As measured, bulk HfO2 (phase not stated) has a smallest direct gap of 5.9 eV. At the r2SCAN meta-GGA level, the (100) facet of t-HfO2 (8.9 Å film) shows a calculated smallest direct gap of 3.834 eV.
At the DFT (PBEsol) level, an isolated sheet of hafnium zirconium sulfide (HfZrS4) shows an E_vac − E_VBM of 6.33 eV.
At the SCAN level, a film, in (0001) orientation, of gallium oxide (Ga2O3) (about 9 Å thick, with Lu for the outermost Ga) shows an E_vac − E_VBM of 3.15 eV.
At the DFT (PBE) level, the (100) facet of tetragonal hafnium germanide (Hf3Ge2) in P4/mbm, No. 127 (7.1 Å film) shows an average DOS within approximately ±0.2 eV of the Fermi level of 1.017 states/eV per atom.
According to DFT-LDA, a substitutional chromium impurity at the vanadium site (Cr_V) in CPV2 MAX phase (6.25% Cr) has an average DOS within approximately ±0.4 eV of the Fermi level of 0.505 states/eV per atom, a net spin magnetisation per cell of 0.000 μ_B and a highest spin magnetic moment among all atomic sites of 0.000 μ_B.
At the r2SCAN meta-GGA level, a substitutional titanium impurity at the zirconium site (Ti_Zr) in monoclinic ZrAl3 intermetallic in C2/m, No. 12 (1 in 8) shows an average DOS within approximately ±0.4 eV of the Fermi level of 0.263 states/eV per atom.
According to DFT (PBEsol), orthorhombic rubidium barium iodide (RbBaI3) in Pnma, No. 62 has a mean atomic volume of 45.2 Å³/atom.
According to HSE06@PBE, a neutral Te-on-Zn antisite in MgZnTe2 in P3m1 (36-atom cell) has a calculated largest gap near E_F of 1.435 eV and a calculated HOMO-LUMO gap of 1.435 eV.
At the PET-OMAD-S (machine-learned potential) level, a neutral tellurium vacancy (V_Te) (6-fold site) in rhombohedral indium telluride (In3Te4) in R-3m, No. 166 (28-atom cell, Te-rich) (remark: doubtful: it includes the strain energy of another functional's geometry) shows an energy of formation of 1.35 eV.
At the DFT (PBEsol) level, the (001) facet of cubic europium sulfide (EuS) in Fm-3m, No. 225 (11.4 Å film) shows a net spin moment of 3.47 μ_B/atom.
According to r2SCAN meta-GGA, the (001) facet of rock-salt HfN in Fm-3m, No. 225 (9.0 Å film) has an average DOS within approximately ±0.2 eV of the Fermi level of 0.445 states/eV per atom.
According to SevenNet-0 (machine-learned potential), tetragonal lithium platinum hydride (Li2PtH4) in I4/mmm, No. 139 (remark: doubtful: it relaxed to a cell whose proportions differ from the given one's by over 8%) has a formation energy of -0.41 eV per atom.
According to DFT (PBEsol), the (010) facet of orthorhombic CN2Ti3 in Cmmm, No. 65 (19.1 Å film) has a work function of 3.46 eV.
At the vdW-DF level, monoclinic hafnium titanium oxide (HfTiO4) in Pc, No. 7 shows a calculated smallest direct gap of 3.069 eV.
At the DFT (PBE) level, a neutral Si vacancy in TaSiAs in P4/nmm (24-atom cell) shows an average DOS within approximately ±0.4 eV of the Fermi level of 0.315 states/eV per atom.
At the rev-vdW-DF2 level, a substitutional lutetium impurity at the lanthanum site (Lu_La) in rhombohedral rubidium lanthanum sulfide (RbLaS2) in R-3m, No. 166 (1 in 7) (remark: doubtful: it includes the strain energy of another functional's geometry) shows a substitutional energy of 0.29 eV.